First-principles data

[HSE06] LaNa6Sb3 [R-3m]: calculated electronic band gap = 1.06 eV
[HSE06] K2Al4GeSiAs2 [P3m1]: calculated Eg^dir = 0.78 eV
[r2SCAN+U] Sr4CrTiV2O12 [Cmmm]: volume per atom = 11.5 Å³/atom
[r2SCAN+rVV10] IrMo2B3 [Cmcm]: formation enthalpy = -0.33 eV per atom